Computed values

We ran r2SCAN+rVV10 on Ni<sub>2</sub>AuInSb(11-20) surface [No. 156] (6.3 Å thick) and found that its average DOS within approximately ±0.2 eV of the Fermi level is 0.679 states/eV per atom. When La<sub>4</sub>Y<sub>4</sub>Sc(001) surface [No. 139] (5.1 Å thick) is calculated with DFT-PBEsol (remark: doubtful), the average DOS within approximately ±0.2 eV of the Fermi level is 2.174 states/eV per atom. When TiTa<sub>2</sub>Ru<sub>4</sub>Al(11-20) surface [No. 166] (6.5 Å thick) is calculated with DFT-HSE06, the average DOS within approximately ±0.2 eV of the Fermi level is 0.515 states/eV per atom. We ran DFT-r2SCAN on NiPtBi<sub>2</sub>(11-20) surface [No. 164] (4.3 Å thick) and found that its average DOS within approximately ±0.2 eV of the Fermi level is 0.464 states/eV per atom. When TaCu<sub>2</sub>Al [No. 123] is calculated with TM, the average DOS within approximately ±0.2 eV of the Fermi level is 0.479 states/eV per atom and the average electron speed at the Fermi level is 5.976 10⁵ m/s. When the (100) surface of Hf2MoZn2 [Cmmm] (7.3 Å film) is calculated with BEEF-vdW (remark: doubtful), the average DOS within approximately ±0.2 eV of the Fermi level is 1.119 states/eV per atom. When LaNi<sub>2</sub>Si<sub>2</sub>(100) surface [No. 129] (8.1 Å thick) is calculated with DFT-r2SCAN, the average DOS within approximately ±0.2 eV of the Fermi level is 0.401 states/eV per atom. We ran r2SCAN+rVV10 on MgZrCo [No. 63] and found that its average DOS within approximately ±0.2 eV of the Fermi level is 0.622 states/eV per atom. We ran vdW-DF-cx on NbRu<sub>3</sub>Ge<sub>2</sub>(101) surface [No. 123] (11.4 Å thick) and found that its average DOS within approximately ±0.2 eV of the Fermi level is 0.607 states/eV per atom. When Mg4FeRh5 [P4/mmm] is calculated with DFT-r2SCAN, the average DOS within approximately ±0.2 eV of the Fermi level is 0.411 states/eV per atom, the degree of spin polarisation around E<sub>F</sub> is 2.06 % and the highest spin magnetic moment among all atomic sites is 3.475 μ_B. We ran DFT-PBEsol on BaCo<sub>6</sub>As<sub>4</sub>(101) surface [No. 139] (3.7 Å thick) (remark: doubtful) and found that its average DOS within approximately ±0.2 eV of the Fermi level is 1.041 states/eV per atom, its degree of spin polarisation around E<sub>F</sub> is 6.62 % and its highest spin magnetic moment among all atomic sites is 1.310 μ_B. We ran DFT-HSE06 on Sc<sub>4</sub>HfNi<sub>5</sub>(110) surface [No. 123] (8.8 Å thick) and found that its average DOS within approximately ±0.2 eV of the Fermi level is 0.505 states/eV per atom. When NbMoRuC(11-20) surface [No. 187] (6.0 Å thick) is calculated with DFT-PBEsol, the average DOS within approximately ±0.2 eV of the Fermi level is 0.807 states/eV per atom. When ordered Hf<sub>2</sub>Ge<sub>0.5</sub>Si<sub>0.5</sub>(101) surface [No. 124] (10.2 Å thick) is calculated with DFT-PBEsol, the average DOS within approximately ±0.2 eV of the Fermi level is 0.655 states/eV per atom. When Zr<sub>5</sub>Ru(110) surface [No. 123] (4.6 Å thick) is calculated with DFT-PBEsol, the average DOS within approximately ±0.2 eV of the Fermi level is 1.248 states/eV per atom. When a (001) surface slab of VPd (thickness ≈ 12 Å, Ag substituted for the outermost Pd) is calculated with DFT-PBEsol (remark: doubtful), the average DOS within approximately ±0.2 eV of the Fermi level is 1.194 states/eV per atom.